Calculated properties

DFT (r2SCAN) gives YScSe2 (yttrium scandium selenide) in R3m, rhombohedral a ΔH_f of -1.93 eV/atom.

DFT (LDA) gives S_{N} in ordered Hf2In0.5Ga0.5N in P-6m2, hexagonal (sublattice concentration 1/8) (remark: doubtful: it includes the strain energy of another functional's geometry) a substitution energy of 2.50 eV.